First-principles data

Q: What does optB88-vdW give for orthorhombic gold aluminum sulfide (AuAlS2) (Ibam, #72)?
A: The volume is 21.8 Å3/atom.

Q: What does PBEsol+DMFT give for orthorhombic Fe12NiCo2Pt intermetallic (Pmmm, #47)?
A: The largest screened d-shell local moment in the paramagnetic phase is 2.161 μ_B and the highest instantaneous on-site magnetic moment of the d electrons is 2.535 μ_B.

Q: What does r2SCAN give for a Rb substitutional on K in rhombohedral potassium sodium iron chloride (K3NaFeCl6) (R-3c, #167) (substituted fraction x = 1/12)?
A: The total magnetization of the cell is 16 μ_B and the highest spin magnetic moment among all atomic sites is 3.619 μ_B.

Q: What does LAK give for a neutral In vacancy in InN (I4/mmm) (under -2.4% of biaxial strain in the (001) plane, 32-atom cell)?
A: The electronic density of states near the Fermi level (within about 0.4 eV) is 0.418 states/eV per atom.

Task: estimate the r²SCAN+SOC result for a (10-10) slab of hexagonal Zr3Ir2RhGa3 intermetallic (P-62m, #189) (18.6 Å thick film).
Answer: work function 4.14 eV

Task: estimate the PET-OMat-S (machine-learned potential) result for tetragonal Ni4In2SnBi5 intermetallic (P-42m, #111).
Answer: volume 23.1 Å3/atom

Q: What does MACE-MPA-0 (machine-learned potential) give for orthorhombic Ag6InAu intermetallic (Pmm2, #25)?
A: The volume is 18.5 Å3/atom.

Task: estimate the r2SCAN result for a (110) slab of tetragonal hafnium telluride (Hf5Te4) (I4/m, #87) (7.5 Å thick film).
Answer: computed band gap 0.00 eV

Task: estimate the PBEsol result for a (101) slab of tetragonal Sr3Au2Sn intermetallic (P4/mmm, #123) (14.4 Å thick film).
Answer: specific surface energy 0.82 J/m2

Q: What does MACE-MPA-0 (machine-learned potential) give for a neutral missing Sc atom in monoclinic ScAu4 intermetallic (C2/m, #12) (Sc-rich environment, 30 atoms per supercell)?
A: The formation energy E_f is 3.04 eV.

Task: estimate the HSE06 result for the (10-10) surface of Au3CuIn2Sn6 (P-3m1) (11.4 Å film).
Answer: work function 4.21 eV

Task: estimate the PBEsol result for Pd3Cu (Pm-3m) (remark: doubtful).
Answer: ⟨v_F⟩ 3.366 10⁵ m/s

Task: estimate the r2SCAN result for hexagonal strontium palladium silicide (SrPd6Si4) (P-6m2, #187).
Answer: a 7.067 Å and c lattice constant 4.000 Å

Task: estimate the r2SCAN result for a (110) film of K2CuO2 (about 11 Å thick (on the ordered crystal's own axes), with Hg for the outermost Cu).
Answer: highest spin magnetic moment among all atomic sites 0.422 μ_B

Q: What does BEEF-vdW give for a Mn substitutional on Fe in monoclinic copper iron iodide (CuFeI4) (C2, #5) (substituted fraction x = 1/6)?
A: The computed maximum bandgap in the neighbourhood of the Fermi energy is 0.404 eV and the computed E_LUMO − E_HOMO is 0.000 eV.

Task: estimate the vdW-DF2 result for Y substituting for Ba in BaH5O3Cl (P4/nmm) (1 in 4) (remark: doubtful: it includes the strain energy of another functional's geometry).
Answer: substitution energy E_sub 2.93 eV

Task: estimate the r2SCAN result for a neutral missing C atom (next to 1 Si and 3 Ti) in orthorhombic C5 Si3 Ti2 (Imm2, #44) (50-atom host supercell).
Answer: average nearest-neighbor outward relaxation at the defect site -0.072 Å and largest displacement of a host atom 0.121 Å

Task: estimate the HSE06 result for a neutral Se vacancy (site 1 of 3) in Y6BiSe5 (C2/m) (36-atom cell, from the pure elements) (remark: doubtful: it includes the strain energy of another functional's geometry).
Answer: formation energy E_f 4.11 eV

Q: What does PBEsol give for the (110) surface of MnIr4 (I4/m) (8.5 Å film) (remark: not the ground state)?
A: The computed band gap is 0.00 eV.

Q: What does HSE06@PBE give for a sheet of PbSnTe2 (Amm2) (3 layers) (remark: doubtful)?
A: The electron affinity is 3.17 eV.

Q: What does PBEsol give for tetragonal lanthanum lead germanide (La2PbGe2) (P4/mbm, #127)?
A: The electronic density of states near the Fermi level (within about 0.4 eV) is 0.441 states/eV per atom.

Q: What does r²SCAN+SOC give for a Ta substitutional on Y in trigonal yttrium palladium phosphide (Y2Pd6P3) (P31m, #157) (substituted fraction x = 1/6)?
A: The electronic density of states near the Fermi level (within about 0.4 eV) is 0.440 states/eV per atom.

Q: What does vdW-DF3-opt1 give for a (10-10) slab of hexagonal Sc3CoAl3Sn2 intermetallic (P-62m, #189) (6.0 Å thick film)?
A: The work function is 4.13 eV.

Task: estimate the rev-vdW-DF2 result for orthorhombic ruthenium antimonide (RuSb) (Pnma, #62) (remark: doubtful: it includes the strain energy of another functional's geometry).
Answer: ΔH_f -0.06 eV atom⁻¹